- calcium cerium fluoride CaCeF₆ [Fm-3m, No. 225]: r2SCAN energy offset of the second conduction band from the first 0.24 eV, effective mass (holes) 7.1 m_e, hole DOS effective mass 43 m_e, effective density of states in the valence band at room temperature 7e+21 cm⁻³, splitting of the top two valence bands 0.00 eV
- GaNpO₄(OH)₂ [P-1, No. 2]: r2SCAN energy offset of the second conduction band from the first 0.50 eV, effective mass (holes) 2.0 m_e, hole DOS effective mass 2.2 m_e, effective density of states in the valence band at room temperature 8.5e+19 cm⁻³, splitting of the top two valence bands 0.67 eV